K₂O₄Zn₃ (C2/c, No. 15) by r2SCAN -> F_vib including zero-point energy at 50 K 49 meV/atom, F_vib including zero-point energy at 100 K 46 meV/atom, F_vib including zero-point energy at 200 K 32 meV/atom, F_vib including zero-point energy at 298 K 10 meV/atom, F_vib including zero-point energy at 600 K -99 meV/atom, F_vib including zero-point energy at 1000 K -302 meV/atom
CoGeY (Pnma, No. 62) by r2SCAN -> F_vib including zero-point energy at 50 K 30 meV/atom, F_vib including zero-point energy at 100 K 27 meV/atom, F_vib including zero-point energy at 200 K 8 meV/atom, F_vib including zero-point energy at 298 K -21 meV/atom, F_vib including zero-point energy at 600 K -153 meV/atom, F_vib including zero-point energy at 1000 K -389 meV/atom